Computed values

[DFT-HSE06] InGaZnO4 (P2/m, no. 10), S_{O} defect, Ga and Zn ordered in rows, charge +1, spin 1/2, on the O site with 2 Ga and 2 Zn at a mean 2.03 Å, about Cs symmetry, nucleus: Ga with 3 O at 1.82 to 1.89 Å and 1 S at 2.25 Å, 2.25 Å from the atom with the most spin, mean of 2 alike (remark: this charge is never the stable one; the isotropic part lacks core polarization): principal ⁶⁹Ga hyperfine value (smallest in size) = -34.5 MHz, principal ⁶⁹Ga hyperfine value (middle in size) = -35.6 MHz, principal ⁶⁹Ga hyperfine value (largest in size) = -38.5 MHz
[DFT-HSE06] wurtzite GaN (P63mc), P on N's site next to interstitial F, charge 0, spin 1/2, about Cs symmetry, nucleus: Ga with 4 N at 1.96 to 1.98 Å, 3.18 Å from the atom with the most spin (remark: this charge is never the stable one; rough, as it's sensitive to the k-mesh; the isotropic part lacks core polarization): principal ⁶⁹Ga hyperfine value (smallest in size) = -6.87 MHz, principal ⁶⁹Ga hyperfine value (middle in size) = -8.04 MHz, principal ⁶⁹Ga hyperfine value (largest in size) = -8.33 MHz
[DFT-HSE06] beta-Ga2O3 (C2/m, no. 12), Mg_{Ga} defect, charge 0, spin 1/2, on the Ga site with 6 O at a mean 2.00 Å, about C1 symmetry, nucleus: Ga with 4 O at 1.81 to 1.92 Å, 1.92 Å from the atom with the most spin (remark: the isotropic part lacks core polarization): principal ⁶⁹Ga hyperfine value (smallest in size) = -71.7 MHz, principal ⁶⁹Ga hyperfine value (middle in size) = -76.4 MHz, principal ⁶⁹Ga hyperfine value (largest in size) = -79.6 MHz